DFT results

Ba3In2O5Se (P4/mmm) by SevenNet-0 (machine-learned potential) → enthalpy of formation -2.08 eV atom⁻¹
AgMnPd4 (P-1) by DFT-HSE06 (remark: doubtful: it includes the strain energy of another functional's geometry) → enthalpy of formation -0.34 eV atom⁻¹
ClLaSe (Pnma) by MACE-MPA-0 (machine-learned potential) → enthalpy of formation -2.28 eV atom⁻¹
C5H5NS3 (P-1) by LAK (remark: doubtful: it includes the strain energy of another functional's geometry) → enthalpy of formation -0.04 eV atom⁻¹
Cl7Nb3Te (P3m1) by rev-vdW-DF2 → enthalpy of formation -1.38 eV atom⁻¹
Au4Ca5Ga (P4/mmm) by OFR2 (remark: doubtful: it includes the strain energy of another functional's geometry) → enthalpy of formation -0.68 eV atom⁻¹
Nb6NiW5 (Immm) by SevenNet-0 (machine-learned potential) → enthalpy of formation -0.14 eV atom⁻¹
MnO6SrW (P312) by r²SCAN+rVV10 → enthalpy of formation -2.59 eV atom⁻¹
CaCuOS (P4/nmm) by DFT-PBEsol → enthalpy of formation -1.13 eV atom⁻¹
half-Heusler PtSbTb by DFT-r2SCAN → enthalpy of formation -1.38 eV atom⁻¹
CuGaMgTe3 (Cm) by DFT-HSE06 → enthalpy of formation -0.60 eV atom⁻¹
Ca2Ir4Si3Zn (P-4m2) by SevenNet-l3i5 (machine-learned potential) → enthalpy of formation -0.80 eV atom⁻¹